| crystal | space group | case | method | result |
|---|---|---|---|---|
| Ni3Mn3Ge2 | R-3m, rhombohedral | - | SevenNet-l3i5 (machine-learned potential) | volume 11.5 A^3/atom |
| Zn2Hg3MgS6 | P3m1, trigonal | - | DFT (PBE) | computed VBM–CBM gap 0.32 eV |
| TiSiO4 | Cmmm, orthorhombic | biaxially strained by +0.8% in the (001) plane | GW (G0W0 from LDA) | computed minimum direct band gap 2.782 eV |
| NiPd2PtSi4 | Pm, monoclinic | - | MACE-MPA-0 (machine-learned potential) | lowest zone-center optical phonon frequency (negative if imaginary) 68.83 cm⁻¹ |
| ordered TiS0.5Se1.5 | P3m1, trigonal | same cell size and shape as Mo2SSe3 | rev-vdW-DF2 | average DOS within approximately ±0.2 eV of the Fermi level 0.356 states/eV per atom |
| Sn3Ge3N8 | C2 | +0.5% uniaxial strain along [100] | RPBE | average electron effective mass 0.13 m_0 |
| K2BiAsSnS6 | P3, trigonal | - | DFT (r2SCAN) | average electron effective mass 0.61 m_0 |
| Ti2NbCo8Cu | Pmm2 | - | MACE-MPA-0 (machine-learned potential) | Hill-averaged shear modulus GH 72.70 GPa; VRH Young's modulus 194.5 GPa; VRH Poisson's ratio 0.338; polycrystalline longitudinal sound velocity 6.059 km/s; vt (polycrystal) 2.997 km/s; θD from elastic constants 433.1 K |
| Mg2RbAsSe | I-4m2, tetragonal | biaxially strained by -1.5% in the (001) plane | DFT (PBEsol) | lowest zone-center optical phonon frequency (negative if imaginary) 25.56 cm⁻¹ |
| Ge2BiGaS5 | P3m1, trigonal | - | hybrid DFT (HSE06) | computed VBM–CBM gap 0.75 eV |
| ZrHf2S4Se2 | P3m1 | +1% biaxial strain in the (0001) plane, other dimensions held | PBE0 | computed minimum direct band gap 2.754 eV |
| Hf2ZrTiO8 | Pm | +1.5% biaxial strain in the (001) plane | MACE-MPA-0 (machine-learned potential) | E(ε) − E(0) 2.432 meV per atom; avg. in-plane stress (+ = tension) 2.181 GPa |
| orthorhombic PtSi | Pnma | - | MACE-MPA-0 (machine-learned potential) | Hill-averaged shear modulus GH 66.05 GPa; VRH Young's modulus 177.9 GPa |
| HgZnSe2 | P3m1 | at 1.5 GPa | r²SCAN0 | computed VBM–CBM gap 1.24 eV |
| TiZrHf2S8 | P-42m, tetragonal | external pressure of 10 GPa | hybrid DFT (HSE06) | computed VBM–CBM gap 1.37 eV |
| Ni3Co4Mn | P-4m2, tetragonal | biaxially strained by -3% in the (100) plane | DFT (PBEsol) | volume 10.3 A^3/atom |